Computed values

B1 cadmium(II) selenide / DFT-PBEsol / crystallographic density Dx: 7.102 g/cm³ / mean nearest-neighbour distance: 2.818 angstrom / lattice constant a: 5.636 angstrom / minimum distance from Cd to any other atom: 2.818 angstrom [experiment: CdSe (P63mc): density = 5.74 g/cm³ (300 K)]
LuAl₃O₆ in R3 / DFT-r2SCAN / crystallographic density Dx: 6.139 g/cm³ / mean nearest-neighbour distance: 1.898 angstrom / lattice constant a: 4.994 angstrom / unit-cell parameter c: 13.22 angstrom / mean Lu-site bond distance (CN = 6): 2.238 angstrom